Computed values

Task: estimate the r²SCAN+rVV10 result for TaNiTe5 (Cmcm).
Answer: Te 5p electron count per atom (filled states) 4.2 and centre of gravity of the occupied Te 5p states with respect to the Fermi energy -3.19 eV

Task: estimate the r²SCAN+U result for MnFe₂(PO₄)₃ (#15).
Answer: Mn 3d electron count per atom (filled states) 4.9, barycentre of the filled part of the Mn 3d band referenced to the valence band edge E_v -3.85 eV, Fe 3d electron count per atom (filled states) 5.6, barycentre of the filled part of the Fe 3d band referenced to the valence band edge E_v -5.78 eV, P 3p electron count per atom (filled states) 1.0 and barycentre of the filled part of the P 3p band referenced to the valence band edge E_v -5.32 eV

Task: estimate the r²SCAN result for Hf₂AsPS₂ (#44).
Answer: Hf 5d electron count per atom (filled states) 2.9, As 4s electron count per atom (filled states) 1.6, centre of gravity of the occupied As 4s states with respect to the Fermi energy -10.95 eV, As 4p electron count per atom (filled states) 3.5, centre of gravity of the occupied As 4p states with respect to the Fermi energy -3.15 eV and P 3p electron count per atom (filled states) 3.7

Task: estimate the r²SCAN result for LaYIn₃ (#63).
Answer: In 5s electron count per atom (filled states) 1.1, centre of gravity of the occupied In 5s states with respect to the Fermi energy -5.99 eV, In 5p electron count per atom (filled states) 2.1 and centre of gravity of the occupied In 5p states with respect to the Fermi energy -2.35 eV

Task: estimate the r²SCAN result for lisitsynite (KSi₂BO₆).
Answer: O 2p electron count per atom (filled states) 5.1 and barycentre of the filled part of the O 2p band referenced to the valence band edge E_v -2.86 eV

Q: What does r²SCAN give for RbLaP₄O₁₂ (#4)?
A: The P 3p electron count per atom (filled states) is 1.1, the barycentre of the filled part of the P 3p band referenced to the valence band edge E_v is -5.56 eV, the O 2p electron count per atom (filled states) is 5.0 and the barycentre of the filled part of the O 2p band referenced to the valence band edge E_v is -2.72 eV.

Task: estimate the r²SCAN+U result for Rb₂NpBr₄Cl₂ (#12).
Answer: Rb 4p electron count per atom (filled states) 6.0, barycentre of the filled part of the Rb 4p band referenced to the valence band edge E_v -9.32 eV, Np 6d electron count per atom (filled states) 2.2, Np 5f electron count per atom (filled states) 3.8, barycentre of the filled part of the Np 5f band referenced to the valence band edge E_v -0.82 eV and Br 4p electron count per atom (filled states) 5.4

Task: estimate the r²SCAN result for Ni₃AgSb₈ (#148).
Answer: Sb 5p electron count per atom (filled states) 3.3 and centre of gravity of the occupied Sb 5p states with respect to the Fermi energy -3.25 eV

Task: estimate the r²SCAN result for La2NiIr3Sn4 (P-4m2).
Answer: La 5d electron count per atom (filled states) 2.1, centre of gravity of the occupied La 5d states with respect to the Fermi energy -2.42 eV, La 4f electron count per atom (filled states) 0.2, centre of gravity of the occupied La 4f states with respect to the Fermi energy -1.66 eV, Ni 3d electron count per atom (filled states) 8.9 and centre of gravity of the occupied Ni 3d states with respect to the Fermi energy -1.93 eV

Q: What does r²SCAN give for MgCr₂Pd₉ (#123)?
A: The Cr 3d electron count per atom (filled states) is 4.8, the centre of gravity of the occupied Cr 3d states with respect to the Fermi energy is -1.81 eV, the Pd 4d electron count per atom (filled states) is 9.4 and the centre of gravity of the occupied Pd 4d states with respect to the Fermi energy is -2.72 eV.

Task: estimate the r²SCAN result for Ni₈GaP₂ (#2).
Answer: Ni 3d electron count per atom (filled states) 8.9, centre of gravity of the occupied Ni 3d states with respect to the Fermi energy -2.06 eV, Ga 4s electron count per atom (filled states) 1.3, centre of gravity of the occupied Ga 4s states with respect to the Fermi energy -7.80 eV, Ga 4p electron count per atom (filled states) 2.6 and centre of gravity of the occupied Ga 4p states with respect to the Fermi energy -4.02 eV

Task: estimate the r²SCAN result for Ni₄PtCu₄ (#139).
Answer: Ni 3d electron count per atom (filled states) 8.9, centre of gravity of the occupied Ni 3d states with respect to the Fermi energy -1.64 eV, Pt 5d electron count per atom (filled states) 9.1, centre of gravity of the occupied Pt 5d states with respect to the Fermi energy -3.69 eV, Cu 3d electron count per atom (filled states) 9.8 and centre of gravity of the occupied Cu 3d states with respect to the Fermi energy -2.86 eV